First-principles data

Formula & Symmetry & Theory & Bulk modulus [GPa] \\
\hline
CdZn3S3Te & R3m & Stillinger-Weber (force field) & 74 \\
InScGe$_{2}$O$_{7}$ & C2 & r2SCAN & 151 \\
Ba3CaSn2O9 & P-3m1 & MACE-MPA-0 (machine-learned potential) & 100 \\
Tl$_{2}$LiCrH$_{6}$ & P-3m1 & MACE-MPA-0 (machine-learned potential) & 6 \\
YZnIn$_{2}$ & P4/nmm & PET-OMAD-S (machine-learned potential) & 58 \\
Cu$_{5}$Cd$_{2}$Al & I4/mmm & r2SCAN & 120 \\
MgPd4Au4 & I4/mmm & EAM (force field) & 152 \\
PbMgSe$_{2}$ & P4/mmm & PET-OMat-S (machine-learned potential) & 54 \\
SrNiBr$_{6}$ & R-3 & r2SCAN & 26 \\
PAsTe$_{3}$ & P2$_{1}$/m & PET-OMat-S (machine-learned potential) & 27 \\
LiLuPdGe & F-43m & optB86b-vdW & 97 \\
Pt$_{5}$AgSi & P4/mmm & r2SCAN & 217 \\